hybrid DFT (HSE06) run on Co6OF11 in Amm2 finished: largest absolute integrated magnetization in any Co atomic sphere = 2.88 μ_B, largest absolute integrated magnetization in any O atomic sphere = 0.34 μ_B
hybrid DFT (HSE06) run on RaMn2Cm2O7 in I4/mmm finished: largest site-projected moment magnitude in the curium atomic spheres = 6.32 μ_B, largest absolute integrated magnetization in any Mn atomic sphere = 3.52 μ_B
hybrid DFT (HSE06) run on Os2Ra3O9 in R-3m finished: largest absolute integrated magnetization in any Os atomic sphere = 0.74 μ_B, largest absolute integrated magnetization in any O atomic sphere = 0.19 μ_B
hybrid DFT (HSE06) run on CeRb3F6 in Fm-3m finished: largest absolute integrated magnetization in any Ce atomic sphere = 0.93 μ_B
hybrid DFT (HSE06) run on CeCm3(PO4)4 in Cm finished: largest site-projected moment magnitude in the curium atomic spheres = 6.51 μ_B, largest absolute integrated magnetization in any Ce atomic sphere = 0.94 μ_B
hybrid DFT (HSE06) run on Rb2TaBr5Cl in I4mm finished: largest absolute integrated magnetization in any Ta atomic sphere = 0.54 μ_B
hybrid DFT (HSE06) run on KSrCu2Cl6 in P-1 finished: largest absolute integrated magnetization in any Cu atomic sphere = 0.37 μ_B
hybrid DFT (HSE06) run on NiMgGe2O6 in P2_1/c finished: largest absolute integrated magnetization in any Ni atomic sphere = 1.72 μ_B
hybrid DFT (HSE06) run on MnCo3Na3O8 in R-3m finished: largest absolute integrated magnetization in any Mn atomic sphere = 2.67 μ_B
hybrid DFT (HSE06) run on SnCo5Li4O12 in C2/m finished: largest absolute integrated magnetization in any Co atomic sphere = 1.07 μ_B
hybrid DFT (HSE06) run on UScMg2O6 in R3 finished: largest absolute integrated magnetization in any U atomic sphere = 0.89 μ_B
hybrid DFT (HSE06) run on AmMn2Sr3O8 in Amm2 finished: largest absolute integrated magnetization in any Am atomic sphere = 5.45 μ_B, largest absolute integrated magnetization in any Mn atomic sphere = 3.08 μ_B